Computed values

crystal, symmetry, system, theory, calculated band gap [eV]
BaPd2InGe (barium palladium indium germanide), P4/nmm, -, HSEsol, 0.0
intermetallic Y5Au4Al(101) surface, P4/mmm, 13.9 Å thick, DFT (LDA), 0.0